Simulation summary

the reaction Rh(Me-amd)(CO)2* → Rh(CH3NC(CH3)NCH2)(CO)2* + H* on Rh(111) precovered with 7.6 CO per nm², 1.57 nm² cell, Me-amd: N,N'-dimethylacetamidinate by harmonic transition-state theory on RPBE//rev-vdW-DF2 (remark: may be too fast, as any rise to the separated fragments isn't counted; the reactant is unbound in this method, so this means little) → log10 kf(200 °C) in s⁻¹ 13.0, log10 kf(300 °C) in s⁻¹ 13.1, log10 kf(400 °C) in s⁻¹ 13.1
the reaction Ir(MeCp)(chd)* → Ir(MeCp)* + chd* on Ir(211) precovered with 5.5 H per nm², 1.82 nm² cell, chd: 1,3-cyclohexadiene by harmonic transition-state theory on RPBE//rev-vdW-DF2 (remark: an adsorbate's ring lies on the surface, and has nearly left its metal; may be too fast, as any rise to the separated fragments isn't counted) → log10 kf(200 °C) in s⁻¹ 8.5, log10 kf(300 °C) in s⁻¹ 9.2, log10 kf(400 °C) in s⁻¹ 9.8